Calculated properties

Ti8ON7 (space group Fm-3m)
functional: r²SCAN
negative of the reaction energy with solid Cu: 0.00 eV per Cu atom
mass of Cu taken up in step 1 relative to initial sample mass: 0.0 %